Calculations on FeSnPb (Ima2, #46) with SevenNet-l3i5 (machine-learned potential) yield a shear modulus (Hill average) of 17.82 GPa, a Young's modulus (Hill average) of 50.00 GPa, a highest zone-centre vibration of the computed cell of 150.8 cm⁻¹, an energy of mixing from FeSn2 and FePb2 in the I4/mcm structure of 33.10 meV/atom, a Poisson's ratio (Hill average) of 0.403 and a longitudinal speed of sound in a polycrystal of 3.297 km/s.

Calculations on Sc3Pt2 (P-3m1, #164) with SevenNet-l3i5 (machine-learned potential) yield a shear modulus (Hill average) of 23.27 GPa, a Young's modulus (Hill average) of 64.00 GPa, an elastic constant C11 of 137.7 GPa, an elastic constant C12 of 90.12 GPa, an elastic constant C13 of 65.16 GPa and an elastic constant C33 of 89.58 GPa.

With PET-OMat-S (machine-learned potential), we obtain for Ca2La2Pd2CuAg (Cm, #8) a shear modulus (Hill average) of 17.66 GPa, a Young's modulus (Hill average) of 47.17 GPa, a highest zone-centre vibration of the computed cell of 186.0 cm⁻¹, an energy of mixing from CaLaPdCu and CaLaPdAg in the Amm2 structure of 3.155 meV/atom, a Poisson's ratio (Hill average) of 0.336 and a longitudinal speed of sound in a polycrystal of 3.448 km/s.

With PBEsol, we obtain for silicon diselenide (I-42d, #122) a shear modulus (Hill average) of 15.38 GPa, a Young's modulus (Hill average) of 37.79 GPa, a Poisson's ratio (Hill average) of 0.228, a longitudinal speed of sound in a polycrystal of 3.282 km/s, a transverse speed of sound in a polycrystal of 1.947 km/s and an elastic Debye temperature of 218.5 K.

Calculations on magnesium germanium nitride (P21/c, #14) with PBEsol yield a shear modulus (Hill average) of 66.88 GPa, a Young's modulus (Hill average) of 173.2 GPa, a Poisson's ratio (Hill average) of 0.295, a longitudinal speed of sound in a polycrystal of 7.412 km/s and a transverse speed of sound in a polycrystal of 3.999 km/s.

With SevenNet-0 (machine-learned potential), we obtain for 3R-silver gallium oxide a shear modulus (Hill average) of 39.29 GPa, a Young's modulus (Hill average) of 106.9 GPa, an elastic constant C11 of 196.9 GPa, an elastic constant C12 of 80.20 GPa, an elastic constant C13 of 69.76 GPa and an elastic constant C33 of 342.2 GPa.

With PET-MAD-S 1.6 (machine-learned potential), we obtain for ScTe4 (P4/mcc) a shear modulus (Hill average) of 14.23 GPa, a Young's modulus (Hill average) of 36.45 GPa, an elastic constant C11 of 57.24 GPa, an elastic constant C12 of 17.61 GPa, an elastic constant C13 of 14.47 GPa and an elastic constant C33 of 44.07 GPa.

Calculations on LaY5Al4 (P4/mmm, #123) with MACE-MPA-0 (machine-learned potential) yield a shear modulus (Hill average) of 33.30 GPa, a Young's modulus (Hill average) of 83.10 GPa, an elastic constant C11 of 85.68 GPa, an elastic constant C12 of 33.78 GPa, an elastic constant C13 of 45.38 GPa and an elastic constant C33 of 73.43 GPa.

Calculations on BaSrAu6Ga4 (P6/mmm, #191) with PET-OMat-S (machine-learned potential) yield a shear modulus (Hill average) of 19.60 GPa, a Young's modulus (Hill average) of 53.64 GPa, an elastic constant C11 of 84.75 GPa, an elastic constant C12 of 46.57 GPa, an elastic constant C13 of 61.59 GPa and an elastic constant C33 of 127.5 GPa.

Calculations on MnFe3Co3 (Fmm2) with MEAM (force field) yield a shear modulus (Hill average) of 64.60 GPa, a Young's modulus (Hill average) of 174.4 GPa and a Poisson's ratio (Hill average) of 0.350.

Calculations on Co2Ag3Cu (P3m1, #156) with SevenNet-0 (machine-learned potential) yield a shear modulus (Hill average) of 33.99 GPa, a Young's modulus (Hill average) of 93.09 GPa, an elastic constant C11 of 199.9 GPa, an elastic constant C12 of 126.4 GPa, an elastic constant C13 of 68.80 GPa and an elastic constant C33 of 163.3 GPa.

Calculations on Sr2Mg6Sn3 (P-62m, #189) with PET-MAD-S 1.6 (machine-learned potential) yield a shear modulus (Hill average) of 22.65 GPa, a Young's modulus (Hill average) of 55.65 GPa, an elastic constant C11 of 64.39 GPa, an elastic constant C12 of 21.77 GPa, an elastic constant C13 of 15.34 GPa and an elastic constant C33 of 73.59 GPa.

Calculations on VPd (Pnma, #62) with MEAM (force field) yield a shear modulus (Hill average) of 59.22 GPa, a Young's modulus (Hill average) of 162.9 GPa, a Poisson's ratio (Hill average) of 0.375, a longitudinal speed of sound in a polycrystal of 5.702 km/s, a transverse speed of sound in a polycrystal of 2.549 km/s and an elastic Debye temperature of 352.5 K.

With SevenNet-0 (machine-learned potential), we obtain for Co2Ni2CuRu2 (Pm, #6) a shear modulus (Hill average) of 49.72 GPa, a Young's modulus (Hill average) of 138.9 GPa, a highest zone-centre vibration of the computed cell of 297.4 cm⁻¹, an energy of mixing from Co2Ni2Cu3 and Co2Ni2Ru3 in the R3m structure of 37.83 meV/atom, a Poisson's ratio (Hill average) of 0.397 and a longitudinal speed of sound in a polycrystal of 5.393 km/s.

Calculations on MnRuRh2Ga2 (Cm, #8) with SevenNet-l3i5 (machine-learned potential) yield a shear modulus (Hill average) of 49.08 GPa, a Young's modulus (Hill average) of 136.1 GPa, a highest zone-centre vibration of the computed cell of 229.3 cm⁻¹, an energy of mixing from MnRh3Ga2 and MnRu3Ga2 in the Cmmm structure of -11.88 meV/atom, a Poisson's ratio (Hill average) of 0.387 and a longitudinal speed of sound in a polycrystal of 5.160 km/s.

Calculations on ZrNiSi (P63mc, #186) with SevenNet-l3i5 (machine-learned potential) (remark: doubtful: it relaxed to a cell whose proportions differ from the given one's by over 8%) yield a shear modulus (Hill average) of 60.29 GPa, a Young's modulus (Hill average) of 158.6 GPa, an elastic constant C11 of 250.8 GPa, an elastic constant C12 of 114.9 GPa, an elastic constant C13 of 108.1 GPa and an elastic constant C33 of 160.2 GPa.

Calculations on Fe3Pt2Ni (P4/mmm, #123) with EAM (force field) yield a shear modulus (Hill average) of 37.22 GPa, a Young's modulus (Hill average) of 103.3 GPa, an elastic constant C11 of 271.5 GPa, an elastic constant C12 of 137.9 GPa, an elastic constant C13 of 176.8 GPa and an elastic constant C33 of 158.2 GPa.

Calculations on Mo3N2 (R-3c) with PET-OMAD-S (machine-learned potential) yield a shear modulus (Hill average) of 127.7 GPa, a Young's modulus (Hill average) of 335.9 GPa, an elastic constant C11 of 476.0 GPa, an elastic constant C12 of 216.6 GPa, an elastic constant C13 of 223.7 GPa and an elastic constant C33 of 457.1 GPa.

Calculations on Ge2Sb3O10 (C2/m, #12) with SevenNet-l3i5 (machine-learned potential) yield a shear modulus (Hill average) of 53.44 GPa, a Young's modulus (Hill average) of 138.6 GPa, a highest zone-centre vibration of the computed cell of 652.7 cm⁻¹, a Poisson's ratio (Hill average) of 0.296, a longitudinal speed of sound in a polycrystal of 5.564 km/s and a transverse speed of sound in a polycrystal of 2.993 km/s.

Calculations on Fe4Pt2Pd2Ni (C2/m) with PET-OMat-S (machine-learned potential) yield a shear modulus (Hill average) of 56.50 GPa, a Young's modulus (Hill average) of 152.9 GPa, a Poisson's ratio (Hill average) of 0.353, a longitudinal speed of sound in a polycrystal of 4.549 km/s, a transverse speed of sound in a polycrystal of 2.168 km/s and an elastic Debye temperature of 304.3 K.

Calculations on Cu2Cd3HgGa2Se8 (C2) with PET-OMat-S (machine-learned potential) yield a shear modulus (Hill average) of 19.95 GPa, a Young's modulus (Hill average) of 52.88 GPa, a highest zone-centre vibration of the computed cell of 219.8 cm⁻¹, an energy of mixing from CuHg2GaSe4 and CuCd2GaSe4 in the I-42m structure of 0.577 meV/atom, a Poisson's ratio (Hill average) of 0.325 and a longitudinal speed of sound in a polycrystal of 3.678 km/s.

Calculations on Ta4Al5 (I4/mmm, #139) with SevenNet-l3i5 (machine-learned potential) yield a shear modulus (Hill average) of 36.64 GPa, a Young's modulus (Hill average) of 101.8 GPa, an elastic constant C11 of 204.1 GPa, an elastic constant C12 of 101.3 GPa, an elastic constant C13 of 145.5 GPa and an elastic constant C33 of 183.6 GPa.

With PET-OMat-S (machine-learned potential), we obtain for MgAg2Cu (I-4m2, #119) a shear modulus (Hill average) of 24.04 GPa, a Young's modulus (Hill average) of 65.69 GPa, an elastic constant C11 of 92.28 GPa, an elastic constant C12 of 77.85 GPa, an elastic constant C13 of 72.80 GPa and an elastic constant C33 of 105.4 GPa.

With EAM (force field), we obtain for TaAu5 (P-62m, #189) a shear modulus (Hill average) of 20.65 GPa, a Young's modulus (Hill average) of 59.25 GPa, an elastic constant C11 of 179.9 GPa, an elastic constant C12 of 149.4 GPa, an elastic constant C13 of 118.4 GPa and an elastic constant C33 of 222.7 GPa.